First-principles data

Calculations on Li_{Zn} (next to 4 Co and 8 Zn) in MnCoZn2 (P4mm, no. 99) (sublattice concentration 1/16) with GGA-PBEsol (remark: doubtful: it relaxed to a cell whose proportions differ from the given one's by over 8%) yield a substitution energy E_sub of 0.0 eV.
Calculations on Pd substituting for Ge (4-fold site) in Al6Ge5 (R-3c) (1 in 20) with SCAN (remark: doubtful: it includes the strain energy of another functional's geometry) yield a substitution energy E_sub of -0.1 eV.
Calculations on Rh substituting for Co (site 1 of 3) in Co5Ni3 (Cmmm) (1 in 20) with r²SCAN yield a substitution energy E_sub of 0.0 eV.
Calculations on Ta_{Au} in beta-Ti3Au (sublattice concentration 1/8) with SCAN+rVV10 (remark: doubtful: it includes the strain energy of another functional's geometry) yield a substitution energy E_sub of 3.0 eV.
Calculations on Al_{Zn} (next to 12 Ni, 1 Zn and 3 Zr) in ZrNi8Zn3 (P3m1, no. 156) (sublattice concentration 1/9) with N12 (remark: doubtful: it includes the strain energy of another functional's geometry) yield a substitution energy E_sub of -0.6 eV.
With HSE, we obtain for Si_{Ge} in TiCoGe (Pnma, no. 62) (sublattice concentration 1/8) a substitution energy E_sub of -0.6 eV.
With PET-OMAD-S (machine-learned potential), we obtain for Cd substituting for Ag in Au3Ag2Sn2 (C2/m) (1 in 8) a substitution energy E_sub of 0.0 eV.
With MS0, we obtain for H substituting for O in La3BiO (R-3m) (1 in 9) (remark: doubtful: it includes the strain energy of another functional's geometry) a substitution energy E_sub of 5.0 eV.
Calculations on Zn substituting for Pd (next to 4 Hf and 8 Pd) in HfPd6Al (P4/mmm) (1 in 24) with r²SCAN+rVV10 (remark: doubtful) yield a substitution energy E_sub of -0.1 eV.
Calculations on Cl substituting for Te in ScTeS (Cmcm) (1 in 12) with HSE yield a substitution energy E_sub of -1.7 eV.
Calculations on Pd_{Ni} in Ir3Ni (P4/mmm, no. 123) (sublattice concentration 1/8) with r²SCAN yield a substitution energy E_sub of 0.6 eV.
Calculations on Br_{Te} (site 3 of 6) in CdZn3STe3 (Pm, no. 6) (sublattice concentration 1/12) with GGA-PBEsol yield a substitution energy E_sub of 0.4 eV.